Calculated properties

- α-cristobalite SiO2(101) with 4.9 F per nm², etch step (*O)2SiF2 + CF3(g) → (*O)SiF2(CF3) + *O• (CF3• breaking the Si-O back bond, from the Si side; once the site has reacted with 1 HF), 1.63 nm² cell: HSE06-D3(BJ)//r2SCAN+rVV10 with a ωB97M-V cluster correction (remark: r2SCAN+rVV10 missed its lab check on barriers; a lower path may exist; its electronic state is in doubt; semilocal DFT tends to lower or remove radicals' barriers) intrinsic activation barrier (referenced to the adsorbed reactants) 2.75 eV, transition-state energy relative to the separated reactants 2.60 eV, E_a,rev 0.41 eV, overall activation energy (maximum energy increase from any state to any subsequent state) 2.75 eV
- slab of Ge(111) whose top-layer atoms are each capped with one H, etch step (*Ge)GeH2Cl + HCl(g) → *GeH + GeH2Cl2(g) (HCl breaking the last Ge-Ge back bond), 1.25 nm² slab model: rev-vdW-DF2//r2SCAN+rVV10 (remark: r2SCAN+rVV10 missed its lab check on barriers) intrinsic activation barrier (referenced to the adsorbed reactants) 1.60 eV, transition-state energy relative to the separated reactants 1.35 eV, backward activation energy E_a,b (adsorbed products as reference) 1.56 eV
- AlN(10-10) with all top-layer Al and N atoms singly terminated by OH and H, respectively, etch step *Al + *NH + HF(g) + HF(g) → *Al-F + *NH-H + HF(g) (HF splitting its H-F bond over Al and NH, with a second HF as the proton's relay), 0.93 nm² slab model: RPBE//r2SCAN+rVV10 (remark: not checked against measurements; a higher saddle may lie on the way; other bonds change too; the saddle covers only a later part of the step; the surface is metastable, as it has a lower form) intrinsic activation barrier (referenced to the adsorbed reactants) 0.92 eV, transition-state energy relative to the separated reactants 0.19 eV, overall E_a (max. rise from any state to a later one, incl. desorption) 1.26 eV
- fluorinated bixbyite Y2O3(111), with 3.1 F per nm², ligand transfer F* + SiCl2(CH3)2 → Cl* + SiFCl(CH3)2, which hands Cl to a top Y atom (originally bonded to 3 O and 3 F), 1.94 nm² cell: RPBE//r2SCAN+rVV10 (remark: r2SCAN+rVV10 missed its lab check on barriers; the reagent may bind far more strongly at the surface's O) ΔE‡ relative to the adsorbed state 1.48 eV, overall activation barrier including product desorption (maximum energy increase from any state to a subsequent one) 1.51 eV
- bare InSb(110) surface, reaction Al(CH3)3(g) → Al(CH3)2* + CH3* (dissociative adsorption; Al(CH3)2 goes to the Sb atom and CH3 to the In atom) at two bonded surface atoms (bare In and bare Sb), lateral cell area of 1.80 nm²: RPBE//r2SCAN+rVV10 (remark: r2SCAN+rVV10 missed its lab check on barriers) transition-state energy relative to the adsorbed state 0.29 eV, transition-state energy relative to the separated reactants 0.50 eV, E_a,rev 0.18 eV, overall activation energy, largest rise from any state to a later one 0.50 eV
- Si(100)-(2×1) fully covered by NH2–Si–Si–H dimers, all oriented the same way within the row, etch step (*Si)2(*SiH)Si(NH2) + HF(g) + HF(g) → (*Si)2SiF(NH2) + *SiH2 + HF(g) (HF breaking the Si-Si dimer bond, with a second HF as the proton's relay), 1.18 nm² slab model: HSE06-D3(BJ)//r2SCAN+rVV10 with a ωB97M-V cluster correction (remark: r2SCAN+rVV10 missed its lab check on barriers; a higher saddle may lie on the way; the relay never takes the proton) intrinsic activation barrier (referenced to the adsorbed reactants) 2.08 eV, transition-state energy relative to the separated reactants 0.56 eV, reverse barrier height (from an intermediate state) 2.55 eV
- CaMgSi2O6 with an amorphous structure, reaction Ca-O + NH3 → Ca-NH2 + H-O of one molecule with one Ca-O bond, for the bond with the lowest-energy transition state found: PBE0-D3(BJ) on r2SCAN+rVV10 geometries (remark: barely checked against measurements; a learned potential made the glass; probably about 0.2 eV too low, to judge by coupled cluster on molecules; the search is unsure in glasses with a metal; the attacked bond doesn't fully break; includes the molecule's move from another atom, where it may react more easily) E_a (from the molecule's lowest state next to the bond) 1.08 eV
- hydroxyl-terminated α-Al2O3(0001), 15.3 bridging OH per nm², reaction O-H* + MoF6 → O-MoF5* + HF (first ligand exchange), lateral cell area of 1.37 nm²: RPBE//r2SCAN+rVV10 (remark: r2SCAN+rVV10 missed its lab check on barriers) E_act, greatest rise from an energy minimum to a first-order saddle point 0.18 eV, reverse barrier (largest rise from a minimum to a saddle) 1.24 eV
- wurtzite ZnO(0001), fluorinated, bridging F at 5.6 nm⁻², etch step *ZnF + HF(g) → *ZnF-F + H (on 1 O), where F is shared with Zn and Zn (HF splitting its H-F bond), initial Zn coordination: O at 1.93, O at 1.93, O at 1.94, F at 2.07 Å, lateral cell area 1.08 nm²: HSE06-D3(BJ)//r2SCAN+rVV10 (remark: not checked against measurements; a barrierless path may exist; the polar slab has an unscreened field) intrinsic activation barrier (referenced to the adsorbed reactants) 1.34 eV, transition-state energy relative to the separated reactants 0.39 eV, E_a,rev 0.51 eV
- β-Si3N4(0001) with respective NH2 and NH surface densities of 6.0 and 6.0 nm⁻², reaction N-H* + [Cu(iPr-amd)]2 → N-Cu2(iPr-amd)* + HiPr-amd (first ligand exchange; iPr-amd = N,N'-diisopropylacetamidinato), lateral cell size 1.50 nm²: RPBE//r2SCAN+rVV10 (remark: r2SCAN+rVV10 missed its lab check on barriers; crowded by its periodic images) transition-state energy above the adsorbed reactants 1.49 eV, transition-state energy relative to the separated reactants 2.28 eV, reverse energy barrier from the product state before desorption 0.57 eV
- hydroxylated rutile SnO2(110), with 4.7 terminal OH and 4.7 bridging OH per nm², reaction O-H* + InMe2(dmp) → O-InMe(dmp)* + CH4 (first ligand exchange; dmp = 3-dimethylaminopropyl), 1.29 nm² cell: rev-vdW-DF2//r2SCAN+rVV10 (remark: r2SCAN+rVV10 missed its lab check on barriers; a barrierless path may exist; a higher saddle may lie on the way; other bonds change too; sensitive to the slab's thickness) transition-state energy relative to the adsorbed state 0.31 eV, transition-state energy relative to the separated reactants -0.20 eV, energy barrier of the reverse surface reaction, from adsorbed products 1.67 eV, effective energy barrier including the desorption step (largest climb from any state to any later state) 0.31 eV
- GaN(10-10) with all top-layer Ga and N atoms singly terminated by OH and H, respectively, etch step *Ga + *OH + HF(g) + NH3(g) → *Ga-F + H2O(g) + NH3(g) (HF turning OH into H2O, with NH3 as the proton's relay), 0.99 nm² slab model: r2SCAN+rVV10 (remark: not checked against measurements; a higher saddle may lie on the way; the saddle covers only a later part of the step) barrier height above the first point on the reaction path 0.26 eV, transition-state energy relative to the separated reactants -1.30 eV, overall E_a (max. rise from any state to a later one, incl. desorption) 1.31 eV
- Br-covered Ni(111) (1.2 Br atoms per nm² on the terrace), etch step *NiBr + *Br → NiBr2(g) (the Ni is an adatom, and takes Br from the terrace), A = 0.83 nm² per surface cell: r2SCAN+rVV10 (remark: not checked against measurements; a higher saddle may lie on the way) activation energy 0.09 eV, transition-state energy relative to the adsorbed products 0.19 eV
- unterminated amorphous InGaZnO4, reaction N2H4 → NHNH2* + H* (dissociative adsorption), lateral cell size 1.16 nm²: r2SCAN+rVV10 (remark: this method missed its lab check on barriers; a lower path may exist; one patch of a glass that a learned potential made) transition-state energy above the adsorbed reactants 1.02 eV, transition-state energy relative to the separated reactants -1.16 eV, E_a,rev 0.26 eV
- amorphous Ta2O5 with 4.7 OH per nm², reaction O-H* + O-HfCl3* → (O)2HfCl2* + HCl (later ligand exchange; following O-H* + HfCl4 → O-HfCl3* + HCl; the grafted Hf is bonded to two O and one OH of the surface), 1.27 nm² cell: HSE06-D3(BJ)//r2SCAN+rVV10 (remark: r2SCAN+rVV10 missed its lab check on barriers; may be largely strain; one patch of a glass that a learned potential made) activation energy 1.01 eV, E_b,rev from an intermediate state 0.23 eV, effective energy barrier including the desorption step (largest climb from any state to any later state) 1.13 eV
- ZnF2(110), ligand transfer F* + GeCl4 → Cl* + GeFCl3, which hands Cl to a top Zn atom (originally bonded to 5 F), A = 1.65 nm² per surface cell: r2SCAN+rVV10 (remark: this method missed its lab check on barriers) ΔE‡ relative to the adsorbed state 0.55 eV, transition-state energy relative to the separated reactants -0.33 eV, transition-state energy relative to the adsorbed products 0.30 eV